When PdRuF6 (space group R-3) is calculated with r²SCAN, the largest spin moment on one atom is 1.400 μB. When the (0001) surface of CmCl3 (space group P63/m) (8.2 Å film) is calculated with r²SCAN, the largest spin moment on one atom is 6.778 μB. We ran optB86b-vdW on a neutral magnesium interstitial (Mgᵢ) in monoclinic MgCd₅Te₆ (space group No. 3) (supercell size: 24 atoms) and found that its largest spin moment on one atom is 0.000 μB. We ran r2SCAN+rVV10 on rhombohedral InFeB₂O₆ (space group No. 148) (remark: not the ground state) and found that its largest spin moment on one atom is 4.130 μB. When a tellurium-for-copper substitution (Te_Cu) in 3R beta-CuCNS (1 out of 8) is calculated with r²SCAN (remark: doubtful: differences from other cells or methods may come from unequal k-meshes, smearings or other settings), the largest spin moment on one atom is 0.226 μB. We ran r²SCAN on a neutral gallium interstitial (Gaᵢ) in tetragonal BaGaAlS₄ (space group No. 125) (supercell size: 28 atoms) (remark: doubtful) and found that its largest spin moment on one atom is 0.428 μB. When Ge substituting for Ga (site 2 of 8) in Ga8Se5S3 (space group P3m1) (1 in 24) is calculated with Hartree-Fock, the largest spin moment on one atom is 0.191 μB. When a copper-for-cobalt substitution (Cu_Co) (site 4 of 5) in rhombohedral Co₅Pd₂Ni (space group No. 160) (20% Cu substitution) is calculated with PBEsol, the largest spin moment on one atom is 1.771 μB. When a (110)-oriented cubic HfCoNiGa surface (space group No. 216) (4.2 Å thick film) is calculated with PBEsol, the largest spin moment on one atom is 0.000 μB. We ran PBEsol on the (110) surface of MnGa2O4 (space group C2/m) (8.6 Å film) (remark: not the ground state) and found that its largest spin moment on one atom is 4.107 μB. When a (100)-oriented monoclinic Mg₄NiO₅ surface (space group No. 12) (12.8 Å thick film) is calculated with HSE06, the largest spin moment on one atom is 1.729 μB. We ran EV93 on K3CrH6 (space group Fm-3m) and found that its largest spin moment on one atom is 2.890 μB. We ran HSE03 on orthorhombic Cs₂Rh₂NiS₄ (space group No. 69) and found that its largest spin moment on one atom is 0.710 μB. We ran r²SCAN on an iron-for-germanium substitution (Fe_Ge) in alpha-GeTe (space group No. 160) (12.5% Fe substitution) and found that its largest spin moment on one atom is 3.408 μB. When tetragonal Mn₂Cu₂N (space group No. 123) is calculated with HSE06, the largest spin moment on one atom is 4.249 μB. When a (112̄0)-oriented rhombohedral CoRhF₆ surface (space group No. 148) (7.4 Å thick film) is calculated with r2SCAN+rVV10, the largest spin moment on one atom is 2.977 μB.